compound  functional  shortest Mg-Mg distance [Å]  shortest Mg-O distance [Å]  shortest O-O distance [Å]
the Σ3 (55-7)/(-1-13)[1-10] asymmetric tilt grain boundary in rock-salt MgO  r2SCAN  2.68  1.87  2.75